{"compound": "Sr5Bi2OS", "space_group": "P4/mmm, No. 123", "method": "r2SCAN+rVV10", "mean Bader basin volume (Sr) [Å³]": 20.6, "mean Bader basin volume (Bi) [Å³]": 56.7, "mean Bader basin volume (O) [Å³]": 17.1, "mean Bader basin volume (S) [Å³]": 46.1}
{"compound": "Sc4Al3Si", "space_group": "Pmm2, No. 25", "method": "r²SCAN", "states at the Fermi level per eV per atom of its element (Sc 3d)": 1.13, "states at the Fermi level per eV per atom of its element (Al 3p)": 0.39, "states at the Fermi level per eV per atom of its element (Si 3p)": 0.15}
{"compound": "YSnF7", "space_group": "P2_1/c, No. 14", "method": "r²SCAN", "mean electron mass [m_e]": 0.85}
{"compound": "BaPt2Ga3", "space_group": "Cmcm", "method": "r²SCAN", "field gradient Vzz (Ba) [×10²¹ V/m²]": -10.7, "field gradient's asymmetry (Ba)": 0.38, "quadrupole coupling size (Ba) [MHz]": 61.1, "highest NQR line (Ba) [MHz]": 31.3}
{"compound": "Cs2LiNpCl6", "space_group": "Fm-3m, No. 225", "method": "r2SCAN+U", "volume [Å³/atom]": 30}
{"compound": "AuRu2O3F6", "space_group": "Cm, No. 8", "system": "99Ru Mössbauer spectroscopy", "method": "r²SCAN", "mean isomer shift against Ru metal [mm/s]": 0.02}
{"compound": "HfGa2Al8", "space_group": "Immm, No. 71", "method": "r²SCAN", "wavelength (dip in reflectance) [nm]": 470, "reflectance (dip in reflectance) [%]": 67}
{"compound": "Ti3O4", "space_group": "Fmm2, No. 42", "method": "r2SCAN+U", "electrons per atom (filled shells, Ti 3d)": 2.3, "band centre from the valence band top (filled shells, Ti 3d) [eV]": -3.45, "electrons per atom (filled shells, O 2p)": 5.0, "band centre from the valence band top (filled shells, O 2p) [eV]": -5.83}
{"compound": "zinc-blende ZnSe", "method": "r2SCAN + SOC", "r2SCAN gap with the coupling [eV]": 1.74, "experiment": "band gap 2.7 eV (zincblende, 298 K)"}
{"compound": "Cs3AsO3S", "space_group": "P2_1/m, No. 11", "method": "r2SCAN+rVV10", "quadrupole coupling size (S) [MHz]": 29.8, "highest NQR line (S) [MHz]": 14.9}
{"compound": "RbK2PuI6", "space_group": "R3, No. 146", "method": "r2SCAN+U", "energy above hull [meV/atom]": 25, "density [g/cm³]": 3.83}
{"compound": "TiSn(PO4)2", "space_group": "P2_1/m, No. 11", "method": "r²SCAN", "electrons per atom (filled shells, P 3p)": 1.0, "band centre from the valence band top (filled shells, P 3p) [eV]": -6.02, "electrons per atom (filled shells, O 2p)": 5.0, "band centre from the valence band top (filled shells, O 2p) [eV]": -3.89}
{"compound": "KMg4(PO4)3", "space_group": "Pnnm, No. 58", "method": "r2SCAN + SOC", "valence spin splitting [meV]": 0.00, "valence spin splitting coefficient α [eV Å]": 0.00, "conduction spin splitting [meV]": 0.00, "conduction spin splitting coefficient α [eV Å]": 0.00}
{"compound": "C8H18N2O4", "space_group": "C2/m", "method": "r2SCAN+rVV10", "calculated band gap [eV]": 5.4}
{"compound": "Sc4IrGa12", "space_group": "Im-3m", "method": "r²SCAN", "states at Fermi level with spin-orbit coupling [per eV per atom]": 0.26}
{"compound": "Zr3Ta3N", "space_group": "Fd-3m, No. 227", "method": "r²SCAN", "unscreened plasma energy of free electrons [eV]": 2.19, "lowest plasmon [eV]": 19.81, "plasmonic quality −ε1/ε2 at 633 nm": 0.08, "sunlight absorbed by an opaque piece [%]": 38, "daylight through a 10 nm film [%]": 21, "mean interband ε2 from 800 to 2500 nm": 53}
{"compound": "TiVMo4", "space_group": "P4/mmm, No. 123", "method": "r²SCAN", "mean Bader charge (Ti) [e]": 1.13, "mean Bader charge (V) [e]": 0.68, "mean Bader charge (Mo) [e]": -0.45}
{"compound": "HfSi", "space_group": "Cmcm, No. 63", "method": "r²SCAN", "nearest neighbours (Si–Si) [Å]": 2.42, "nearest neighbours (Hf–Si) [Å]": 2.70}
{"compound": "Ta4Fe2N", "space_group": "Fd-3m, No. 227", "method": "r²SCAN", "states at the Fermi level [per eV per atom]": 0.42}
{"compound": "ZnRhF7", "space_group": "Imma, No. 74", "method": "r²SCAN", "largest spin moment within a sphere [μB]": 0.96, "best other order less best altermagnet [meV per magnetic atom]": -0.4}
{"compound": "YScNpO6", "space_group": "P-31c, No. 163", "method": "r2SCAN+U", "energy above hull [meV/atom]": 36, "density [g/cm³]": 6.26}
{"compound": "SrLaCuSe2S", "space_group": "Cmcm, No. 63", "method": "r2SCAN+rVV10 shifted to the HSE06 gap", "calculated onset above band gap [eV]": 0.59, "onset of direct absorption at 10 per μm [eV]": 3.51, "direct absorption at 589 nm [per μm]": 0.00, "efficiency of an ideal solar cell 0.5 μm thick by direct absorption [%]": 8.3}
{"compound": "ZnHfTeO6", "space_group": "P-31c", "method": "r²SCAN", "quadrupole coupling size (Hf) [MHz]": 2033, "highest NQR line (Hf) [MHz]": 436, "field gradient Vzz (Te) [×10²¹ V/m²]": 2.54, "field gradient's asymmetry (Te)": 0.00, "field gradient Vzz (O) [×10²¹ V/m²]": 10.9, "field gradient's asymmetry (O)": 0.53}
{"compound": "MnNiRh6", "space_group": "P4/mmm, No. 123", "method": "r²SCAN", "quadrupole coupling size (Ni) [MHz]": 2.20, "highest NQR line (Ni) [MHz]": 1.10}